Computed values

[r²SCAN+rVV10] orthorhombic SrCaMgSbP in Cmc2₁, orthorhombic: volume = 28 A^3/atom